First-principles data

NiAs-type MnSe, under uniaxial strain of -0.5% in the [1-100] direction / PBE / lowest optical-branch frequency at the BZ center (negative for an imaginary mode): 80.75 cm^-1
B2 CdLu / PBEsol (remark: without LO-TO splitting) / highest optical phonon frequency at Γ: 116 cm^-1